Calculated properties

Formula  Symmetry  System  Functional  Remark  Result
Mg in place of Ga at the 180° domain wall on (11-20) in wurtzite GaN  -  the armchair inversion boundary, charge -1, one defect per 114 Å² of wall, wall moving held flat  HSE06 on r²SCAN+rVV10 geometries  not checked against measurements  barrier for the same area of wall without the defect 2.262 eV
ordered In0.5Al0.5P  P-4m2  Bi atom occupying a P lattice site (Bi_P), growth conditions chosen to minimise the dopant's formation energy, chemical potentials of 0 eV (Bi) and -0.58 eV (P) referenced to the elements  r²SCAN with HSE06 band edges  not converged with the cell's size; not checked against measurements  formation energy with Fermi level at valence band top (charge +1) 0.87 eV
MFM capacitor at 0 V (ferroelectric: tetragonal P4mm BaTiO3 (001), both electrodes: Pt (001))  -  17 cation planes, BaO-terminated, fcc Pt strained to the film, abrupt single-domain model, all outermost cations at the top interface replaced by Sr, P pointing away from the top interface, planes numbered from the interface P points away from  r²SCAN+rVV10  not checked against measurements  out-of-plane polar cation-anion offset in cation plane 7 0.14 Å; out-of-plane polar cation-anion offset in cation plane 8 0.15 Å; out-of-plane polar cation-anion offset in cation plane 9 0.14 Å; out-of-plane polar cation-anion offset in cation plane 10 0.15 Å; out-of-plane polar cation-anion offset in cation plane 11 0.14 Å; out-of-plane polar cation-anion offset in cation plane 12 0.15 Å
h-boron nitride  P6_3/mmc  vacancy on the N sublattice next to a C atom occupying a N lattice site (V_N–C_N), lattice parameters fixed at measured values, defect charge +1, total spin 1/2, approximate point group Cs  hybrid DFT (HSE06)  -  net spin on all the B atoms 0.14 electrons; net spin on all the C atoms 0.60 electrons; net spin on all the N atoms 0.27 electrons
Rh monomer on Pd(100)  -  -  DFT-PBEsol  the same calculation in r2SCAN+rVV10 missed its lab check on barriers  hopping diffusion barrier in the easiest direction 1.103 eV; barrier for exchange with a surface atom 0.635 eV
reaction Ru(PhEt)(chd)* + O* → Ru(PhEt)* + cyclo[CH(O)CH2CH2CHCHCH]* on Ru(10-11)  -  PhEt: ethylbenzene, chd: 1,3-cyclohexadiene  RPBE//rev-vdW-DF2  this method puts whole depositions too far uphill; an adsorbed state has a lower form, perhaps behind a barrier  reaction energy (each species adsorbed separately) -1.45 eV
OH-functionalized Si(111) surface with one group bonded to each top-layer Si  -  band of the bend of OH bonded to Si (mixed with the motion of the slab's own bonds; Si-O stretch of OH bonded to Si; 9 modes per cell), 1.2 nm² supercell  DFT-PBEsol  an idealized termination  harmonic wavenumber (intensity-weighted mean) 919 cm-1
9.7 nm⁻² geminal-silanol α-quartz SiO2(0001) modified by 1.4 nm⁻² HF  -  recoil ejection of H2O from the surface, 0.7655 eV recoil of H2O as a whole along the outward surface normal, no covalent bonds to the surface, H outermost, 1.44 nm² cell, 0 K, single trajectory  r²SCAN molecular dynamics  may be off, as the trajectory didn't conserve energy well  greatest force pulling the H2O back 0.37 eV/Å; rise of the H2O at the greatest force 0.65 Å; angle of its flight from the normal (as the H2O comes clear) 11 degrees; kinetic energy of its lateral motion (as the H2O comes clear) 0.01 eV; kinetic energy of its rotation and vibration (as the H2O comes clear) 0.01 eV; kinetic energy of the slab (as the H2O comes clear) 0.03 eV
hydrogen interstitial (H_i) in a-In-Si-Zn-O with In:Si:Zn = 3:1:2  -  -  DD-PBE0  a learned potential made the glass; the activation energy is too high, to judge by measurements on In-Ga-Zn oxides  standard deviation over samples of the long-range migration barrier from the deepest site (charge +1) 0.13 eV
alpha-aluminum oxide  -  Si atom occupying an Al lattice site next to a Si atom occupying an Al lattice site (Si_Al–Si_Al), charge -1, spin 1/2, about C3 symmetry, nucleus: O with 4 Al at 1.87 to 1.98 Å, 2.69 Å from the atom with the most spin, mean of 3 alike  hybrid DFT (HSE06)  this charge is never the stable one  net p spin on the atom (in its PAW sphere) 0.033 electrons
Si2H6* dissociation to 2 SiH3* on Mo(321) pre-covered with 6.3 Br atoms/nm²  -  1.11 nm² surface supercell  harmonic transition-state theory on optB88-vdW//rev-vdW-DF2  the same calculation in rev-vdW-DF2 missed its lab check on clean surfaces' barriers; the layer rearranges into a higher form than its reference, and a lower one may exist; the barrier may be far too high, as the path may not begin at the reactant's lowest pose; only an estimate, as no saddle converged  log10 of the backward rate constant in s⁻¹ (300 °C, per site at unit coverages) -9.8
HfZrO4  Pc  N on O's site next to Si on Hf's site, polar orthorhombic phase, Hf and Zr in alternate (001) planes, charge +3, on the O site with 2 Hf at 2.04 to 2.13 Å and 1 Zr at 2.17 Å, atom: O with 1 N at 1.47 Å, 1 Hf at 2.12 Å and 1 Zr at 2.35 Å, 1.5 Å from the defect  DFT (r2SCAN)  -  Bader charge of O (ground state) -0.90 e; change in the Bader charge of O (from the perfect crystal) 0.42 e
amorphous In-Zn mixed oxide with a molar In-to-Zn ratio of 2:1  -  O atom (bonded to 3 In and 1 Zn; 3.32 Å from the defect) at an O vacancy (charge +2; the missing O was bonded to 2 In and 1 Zn; nearest metals In at 2.4 Å, Zn at 2.6 Å, In at 2.8 Å, In at 3.0 Å and In at 3.1 Å)  HSE06 on r²SCAN geometries  such values missed their lab check; a learned potential made the glass; the sign means little, as η is near 1  quadrupole coupling C_Q of ¹⁷O -2.55 MHz
amorphous 2:3:1 indium-gallium-zinc oxide  -  O atom (bonded to 1 In, 1 Ga and 2 Zn; 3.05 Å from the defect) at interstitial H (charge -1; as H on metal; nearest metals Ga at 1.6 Å, In at 1.9 Å, Ga at 2.9 Å, In at 3.3 Å and Ga at 3.4 Å)  LAK on r²SCAN geometries  such values missed their lab check; a learned potential made the glass; usually not the lowest form at this charge; includes a lasting rearrangement of the glass  quadrupole coupling C_Q of ¹⁷O -2.50 MHz
reaction Ti(N(CH3)2)2Cl2(g) + 3/2 [AlI3]2(g) + 9/2 H2(g) → TiAl(s) + 2 AlCl(g) + HN(CH3)2(g) + CH3NCH2(g) + 9 HI(g)  -  -  ωB97M-V with measured sublimation enthalpies and rev-vdW-DF2's formation energy of the solid  this method missed its lab check  reaction enthalpy at 298 K 13.72 eV
reaction Al(C2H5)3* + ZrCpCl3* → Al(C2H5)3Cl* + ZrCpCl2* on Al-terminated D023-ZrAl3(110)  -  -  harmonic transition-state theory on optB88-vdW//rev-vdW-DF2  the same calculation in rev-vdW-DF2 missed its lab check on barriers  log10 of the forward rate constant in s⁻¹ (200 °C, per site at unit coverages) 6.1; log10 of the forward rate constant in s⁻¹ (300 °C, per site at unit coverages) 7.3; log10 of the forward rate constant in s⁻¹ (400 °C, per site at unit coverages) 8.2; log10 of the backward rate constant in s⁻¹ (300 °C, per site at unit coverages) 4.8
amorphous Ga-Zn mixed oxide with a molar Ga-to-Zn ratio of 2:1  -  O atom (bonded to 3 Ga and 1 Zn; 3.37 Å from the defect) at interstitial H (charge -1; as a hydroxyl; nearest metals Ga at 2.4 Å, Ga at 2.4 Å, Ga at 2.7 Å, Zn at 2.8 Å and Ga at 3.1 Å)  HSE06 on r²SCAN geometries  such values missed their lab check; a learned potential made the glass; metals trap two of the electrons; includes a lasting rearrangement of the glass  quadrupole coupling C_Q of ¹⁷O 2.09 MHz
crystalline InGaZnO4 (R3m) at a substitutional Ta doping level of 1.4×10²¹/cm³ (Zn-site fraction 11.1%)  -  host crystal with unmixed Ga and Zn layers at its undoped r2SCAN lattice constants, regularly spaced neutral dopants on sites with mirror symmetry only, without spin-orbit effects  TASK on r²SCAN geometries  not checked against measurements; another form is close in energy, and other methods may prefer it  mean energy of the second-lowest majority-spin Ta d level in the conduction band (above the valence band edge) 4.78 eV; bottom of the second-lowest majority-spin Ta d level in the conduction band (above the valence band edge) 4.63 eV; top of the second-lowest majority-spin Ta d level in the conduction band (above the valence band edge) 4.84 eV; filling of the second-lowest majority-spin Ta d level in the conduction band 1 %; share on Ta of the second-lowest majority-spin Ta d level in the conduction band 60 %
InGaZnO4 (amorphous, surface OH: 6.9 nm⁻²)  -  band of the umbrella of CH3 bonded to Ga (one mode per cell) at the reacting site after the step O-GaMe2* + H2O → O-GaMe(OH)* + CH4 (earlier: GaMe3 binds at O-H and loses Me as CH4), 1.2 nm² supercell  DFT-PBEsol  not checked against measurements; one small patch, and a learned potential made the glass; the product may have lower forms  infrared intensity (per cell, field normal to the surface) 3.7 km/mol
A-type lanthana  -  vacancy on the La sublattice next to a Si atom occupying a La lattice site (V_La–Si_La), charge -1, spin 1/2, about C1 symmetry, nucleus: La with 7 O at 2.37 to 3.04 Å, 3.04 Å from the atom with the most spin  PBEsol on HSE06 geometries  this charge is never the stable one  net spin on the atom (in its Voronoi cell) 0.000 electrons
4H-SiC  P63mc  Zn on Si's site, on the hexagonal site of Si, net spin 2 μB at charge 0 and 1 μB at charge -1, in a metastable form at charge 0 and -1  hybrid DFT (HSE06)  the spin is unsure; the carrier changes its orbital on the way; such barriers missed their lab check, and real ones can be far lower  Marcus capture barrier (hole capture at charge -1) 0.15 eV
single Ir impurity atom in glassy SiOₓ with x = 1.5  -  net charge +1, Fermi energy at midgap, cell average over ground-state sites  HSE06 on r²SCAN geometries  not checked against measurements; the glass is a bond-switching model; the glass settled further in some cells  solution energy (against a free Ir atom) -4.85 eV
Si0.5Ge0.5(100)-(2×1), with one H on each dimer atom, then modified (H replaced by F: 6.5 per nm²)  -  recoil ejection of F from the surface, kick along the outward normal to the F atom, which has 1 F-Si bond to the surface and is outermost, 1.22 nm² cell at 0 K, one trajectory after a recoil of 4.745 eV, the departing fragment being the kicked atoms with any ligands that hung on them, less any that have broken away  r²SCAN molecular dynamics  may be off, as the trajectory didn't conserve energy well  magnetic moment within the departing fragment's atomic spheres (at 8.13 fs) 0.00 μB; magnetic moment within the departing fragment's atomic spheres (at 18.5 fs) 0.00 μB; magnetic moment within the departing fragment's atomic spheres (at 51.68 fs) 0.04 μB; magnetic moment within the departing fragment's atomic spheres (at 102.69 fs) 0.05 μB
amorphous In-Ga mixed oxide with a molar In-to-Ga ratio of 3:1  -  O atom (bonded to 4 In; 2.76 Å from the defect) (the higher in coupling of 2 such) at an O vacancy holding one H (charge +1; as H on metal; the missing O was bonded to 4 In; nearest metals In at 2.0 Å, In at 2.2 Å, In at 2.4 Å, In at 2.6 Å and In at 3.3 Å)  HSE06 on r²SCAN geometries  such values missed their lab check; a learned potential made the glass  quadrupole coupling C_Q of ¹⁷O 3.77 MHz
rhombohedral LaAlO3  R-3c  Ga migration by the interstitial mechanism, path: the lowest for long-range travel, charge +1  DFT (r2SCAN)  not checked against measurements  migration barrier 1.05 eV
adsorbate-free Co (0001) facet  -  Cl atom (bonded to 3 Co of the surface) of reacted WOCl4 (split into Cl3OW (on Co) and Cl (on Co)), surface coverage 1.19 nm⁻²  RPBE ΔSCF on r²SCAN+rVV10 geometries  not checked against measurements; other products may be lower  core-level Cl 2p3/2 binding-energy shift (relative to Cl bonded to W in gaseous WOCl4, after adding the adsorbate-free surface's work function) -2.47 eV
the reaction Cu(dmap)2* → Cu(CH3N(CH3)CH2CH(CH2)O)(dmap)* + H* on Al-terminated θ-CuAl2(001) precovered with 2.7 C2H5 per nm²  -  1.83 nm² cell, dmap: 1-dimethylamino-2-propoxide  rev-vdW-DF2  this method missed its lab check on clean surfaces' barriers; the surface itself rearranges  energy of the transition state relative to the gas-phase reactant -3.20 eV; energy of the transition state less that on the clean surface, both relative to the gas -0.21 eV
amorphous In-Zn mixed oxide with a molar In-to-Zn ratio of 5:1  -  In atom (bonded to 5 O; 3.22 Å from the defect) at interstitial H (charge -1; as a hydroxyl; nearest metals Zn at 2.6 Å, In at 2.6 Å, In at 2.7 Å, In at 2.8 Å and In at 2.8 Å)  DFT (r2SCAN)  such values missed their lab check, which had only other elements; a learned potential made the glass; it may ionize in a larger cell; metals trap two of the electrons, and in HSE06 such forms are almost never as stable as charge +1; includes a lasting rearrangement of the glass; the sign means little, as η is near 1  quadrupole coupling C_Q of ¹¹⁵In 126 MHz; field-gradient asymmetry η 0.94
bare, unpassivated (-111) surface of the monoclinic polymorph of HfO2  -  O atom (bonded to C, and to Hf of the surface) of intact adsorbed CF3COOH, surface coverage 0.76 nm⁻²  HSE06 ΔSCF on r²SCAN+rVV10 geometries  its lab check passed, but had no case like this; at best metastable, as a reacted form is lower; a bond of the surface opens  core-level O 1s binding energy (from the vacuum level of the adsorbate-free surface, calibrated to one measured line) 536.69 eV; core-level O 1s binding-energy shift (relative to the substrate's own line) 1.21 eV
amorphous 3:1:1 indium-gallium-zinc oxide  -  O atom (bonded to 3 In and 1 Zn; 3.42 Å from the defect) at an O vacancy (charge +2; the missing O was bonded to 2 In and 2 Zn; nearest metals Zn at 2.2 Å, In at 2.5 Å, Zn at 2.6 Å, In at 2.7 Å and Zn at 3.6 Å)  DFT (r2SCAN)  such values missed their lab check; a learned potential made the glass  quadrupole coupling C_Q of ¹⁷O 2.34 MHz; field-gradient asymmetry η 0.70
gaseous FeCpEt(CO)2⁻  -  doublet, anion of: dicarbonyl(cyclopentadienyl)(ethyl)iron  ωB97X-D3(BJ)  -  Hirshfeld charge on the Fe atom 0.02 e; Hirshfeld charge on the cyclopentadienyl ligand -0.36 e; Hirshfeld charge on the ethyl ligand -0.27 e; least positive Hirshfeld charge on one carbonyl ligand -0.20 e; most positive Hirshfeld charge on one carbonyl ligand -0.18 e; Hirshfeld spin population on the Fe atom 0.84
wurtzite BeO  P63mc  Re on Be's site, in the growth that favours it most, with chemical potentials relative to the elements of 0 eV for Re and -3.48 eV for Be  r²SCAN with HSE06 band edges  not checked against measurements  formation energy with Fermi level at valence band top (charge +1) 2.94 eV; formation energy with Fermi level at valence band top (charge 0) 8.30 eV; formation energy with Fermi level at valence band top (charge -1) 14.88 eV; formation energy with Fermi level at valence band top (charge -2) 22.68 eV; formation energy with Fermi level in mid gap 7.72 eV